Task: estimate the r2SCAN+D3(BJ) result for S₂Se₄Sn₃ [C2/m, #12].
Answer: formation energy -0.5 eV/atom

Task: estimate the PBEsol result for a (101̄1)-oriented surface of tin arsenide (Sn₄As₃) [R3̄m, #166] (10.6 Å film).
Answer: mean distance to the nearest neighbour 2.745 Å, distance between the film's outermost nuclei 9.840 Å and shortest distance between two atoms 2.696 Å

Q: What does LDA give for a (001)-oriented surface of iron (Fe) [Fm3̄m, #225] (8.5 Å film) (remark: doubtful)?
A: The density of states within about 0.2 eV of the Fermi level is 2.177 states/eV per atom.

Q: What does PBEsol+D3 give for SSnTe [P3m1, #156]?
A: The density of states within about 0.2 eV of the Fermi level is 0.318 states/eV per atom.

Q: What does PBEsol give for the (100) surface of InBAsP [Pmn21] (5.5 Å film)?
A: The theoretical smallest direct gap is 0.548 eV.

Task: estimate the LDA result for a (100)-oriented surface of R-niobium pentoxide (12.9 Å film) (remark: doubtful: it includes the strain energy of another functional's geometry).
Answer: surface energy 0.9 J/m2

Q: What does PBE+D3(BJ) give for molybdenum tungsten oxide (Mo₃WO₈) [P6̄m2, #187]?
A: The hole mass (harmonic mean over directions) is 0.556 m_e.

Q: What does PBEsol give for a (001)-oriented surface of AsGa₂P [C2/m, #12] (20.0 Å film)?
A: The work function is 4.5 eV.

Task: estimate the PBE result for a (010)-oriented surface of zirconium hafnium oxide (ZrHf₃O₈) [Cmmm, #65] (3.5 Å film).
Answer: work function 5.8 eV

Task: estimate the PBE result for Ge₃N₈SiSn₂ [Cm, #8].
Answer: theoretical widest gap near the Fermi level 1.222 eV and theoretical gap between filled and empty levels 1.222 eV

Task: estimate the PBEsol result for a Rb-for-K substitution in elpasolite-type AgKCs2F6 (site fraction 1/4).
Answer: lattice constant a 9.207 Å, mean distance from the doped site to its 6 nearest neighbours 2.581 Å and change in volume per atom 1.355 %

Q: What does PBE give for Vac(Zr)⁰ in a sheet of yttrium zirconium chloride (YZrCl₂) (36-atom cell)?
A: The height between the outermost atoms is 6.176 Å, the mean outward shift of the defect site's first shell of neighbours is -0.039 Å and the largest shift of a host atom is 0.161 Å.